When Ba2IrPdAl4 (Amm2, orthorhombic) is calculated with DFT-r2SCAN, the reflectance at a wavelength of 450 nm is 36 %, the reflectance at a wavelength of 550 nm is 44 %, the reflectance at a wavelength of 633 nm is 52 % and the reflectance at a wavelength of 650 nm is 53 %.
We ran DFT-r2SCAN on Pd2IrS2 (Ibam, orthorhombic) and found that its reflectance at a wavelength of 450 nm is 50 %, its reflectance at a wavelength of 550 nm is 52 %, its reflectance at a wavelength of 633 nm is 49 % and its reflectance at a wavelength of 650 nm is 49 %.
We ran DFT-r2SCAN on NiRhIn2 (P4/mmm) and found that its reflectance at a wavelength of 450 nm is 38 %, its reflectance at a wavelength of 550 nm is 45 %, its reflectance at a wavelength of 633 nm is 46 % and its reflectance at a wavelength of 650 nm is 48 %.
When La2Pd3Zn4Sn (P-4m2, tetragonal) is calculated with DFT-r2SCAN, the reflectance at a wavelength of 450 nm is 50 %, the reflectance at a wavelength of 550 nm is 57 %, the reflectance at a wavelength of 633 nm is 59 % and the reflectance at a wavelength of 650 nm is 60 %.
When LaPt2Ga (Pnma) is calculated with DFT-r2SCAN, the reflectance at a wavelength of 450 nm is 51 %, the reflectance at a wavelength of 550 nm is 56 %, the reflectance at a wavelength of 633 nm is 55 % and the reflectance at a wavelength of 650 nm is 55 %.
We ran DFT-r2SCAN on Hf4CN3 (Pm-3m, cubic) and found that its reflectance at a wavelength of 450 nm is 41 %, its reflectance at a wavelength of 550 nm is 82 %, its reflectance at a wavelength of 633 nm is 87 % and its reflectance at a wavelength of 650 nm is 88 %.
We ran DFT-r2SCAN on Yb2IrIn8 (P4/mmm, tetragonal) and found that its reflectance at a wavelength of 450 nm is 68 %, its reflectance at a wavelength of 550 nm is 69 %, its reflectance at a wavelength of 633 nm is 68 % and its reflectance at a wavelength of 650 nm is 68 %.
We ran DFT-r2SCAN on PrV2Al20 (Fd-3m) and found that its reflectance at a wavelength of 450 nm is 63 %, its reflectance at a wavelength of 550 nm is 67 %, its reflectance at a wavelength of 633 nm is 68 % and its reflectance at a wavelength of 650 nm is 70 %.
We ran DFT-r2SCAN on MgTi2Pd8 (C2/m, monoclinic) and found that its reflectance at a wavelength of 450 nm is 60 %, its reflectance at a wavelength of 550 nm is 59 %, its reflectance at a wavelength of 633 nm is 58 % and its reflectance at a wavelength of 650 nm is 59 %.
When YScO2 (R-3m, rhombohedral) is calculated with DFT-r2SCAN, the reflectance at a wavelength of 450 nm is 33 %, the reflectance at a wavelength of 550 nm is 52 %, the reflectance at a wavelength of 633 nm is 48 % and the reflectance at a wavelength of 650 nm is 46 %.
We ran DFT-r2SCAN on GaAl7 (Fm-3m, cubic) and found that its reflectance at a wavelength of 450 nm is 91 %, its reflectance at a wavelength of 550 nm is 90 %, its reflectance at a wavelength of 633 nm is 89 % and its reflectance at a wavelength of 650 nm is 88 %.
When UFe2Ni (P4/mmm, tetragonal) is calculated with DFT-r2SCAN, the reflectance at a wavelength of 450 nm is 51 %, the reflectance at a wavelength of 550 nm is 56 %, the reflectance at a wavelength of 633 nm is 59 % and the reflectance at a wavelength of 650 nm is 60 %.